At the DFT-PBE level, hexagonal GaInO3 [No. 194] ((0001) in-plane biaxial strain of -2%) shows a conduction-band effective mass of 0.21 m_e.
At the GLLB-SC level, CaO4Zn3 [No. 121] shows a conduction-band effective mass of 0.34 m_e.
According to DFT-PBE, GeO8Si2Sn [No. 65] ((001) in-plane biaxial strain of +1.6%) has a conduction-band effective mass of 0.28 m_e.
At the DFT (LDA) level, Mg3ZnS4 [C2/m] shows a conduction-band effective mass of 0.31 m_e.